Computed values

monoclinic InSbS4 (No. 10); r2SCAN meta-GGA; r2SCAN gap without the coupling 0.58 eV
Cs2Li2ZnF6 (R-3m); r²SCAN shifted to the HSE06 gap; refractive index at 589 nm (across c) 1.48; refractive index at 589 nm (along c) 1.50